First-principles data

crystal	symmetry	system	functional	remark	result
Hf2ONCl2	R3m, no. 160	-	r²SCAN	-	theoretical VBM–CBM gap 0.00 eV
Rh3ScC	Pm-3m, no. 221	-	SCAN	-	D_calc 9.11 g/cm3; electronic density of states at the Fermi level N(E_F) 0.10 per eV per atom
CuLi3S8	P21/c, no. 14	-	r²SCAN	-	formation energy per atom -0.50 eV/atom
(10-11)-oriented Bi2Sb2Te surface	R-3m, no. 166	-	r2SCAN+rVV10	-	specific surface energy 0.34 J/m^2
Hf3ScN4	Cmmm, no. 65	-	r²SCAN	-	magnetization M 0.00 μB/atom
Sn3PbAs4	Cmmm, no. 65	spin-orbit: if heavy	Ziman's formula (on r2SCAN's electron-phonon coupling, with PBEsol's spin-orbit correction)	-	r2SCAN phonon-limited temperature coefficient of resistivity α at 300 K with any correction for spin-orbit coupling 0.348 % per K
La3PrSn4O14	R-3m	-	HSE06	4f levels left out	theoretical smallest valence-to-conduction band separation at the same k-point 4.39 eV; bandgap calculated with spin–orbit coupling (SOC) 4.38 eV
Ta2B	I4/mcm, no. 140	-	r²SCAN	-	shear modulus of elasticity 194 GPa; Young's modulus E 466 GPa
(100)-oriented perovskite TiCdO3 surface	Pnma, no. 62	-	r²SCAN	-	specific surface energy 1.12 J/m^2
krutaite (CuSe2)	-	-	linear response in r2SCAN	-	λ 0.61
Al4GaN5	R3m, no. 160	-	HSE06	-	formation energy per atom -1.29 eV/atom
Ir2Ta3Si3	Cmcm, no. 63	-	a learned potential, at 300 K with vibrations, on a structure that the potential relaxed and DFT didn't	-	mean atomic volume at T = 300 K from a machine-learned force field with lattice vibrations 14.99 Å³ per atom
hexagonal GeSb2Te4	-	temperature: 600, bands: hse06	Boltzmann transport with scattering in proportion to the density of states (r2SCAN's bands fitted to HSE06's, with spin-orbit coupling)	-	thermoelectric power of the undoped compound at 600 K, with relaxation time inversely proportional to the density of states 74 μV K⁻¹
FeGa	P4/mmm	(100) surface	r²SCAN	-	workfunction 4.05 eV
Bi2Ge3Se6	Cm, no. 8	-	r2SCAN+D4	-	D_calc 6.47 g/cm3; energy relative to the most stable decomposition products 35 meV atom⁻¹
Li4B3C5	Pmm2, no. 25	-	phonons alone in r2SCAN, at 300 K	-	electron mean free path λ at 300 K (r2SCAN) 33.2 nm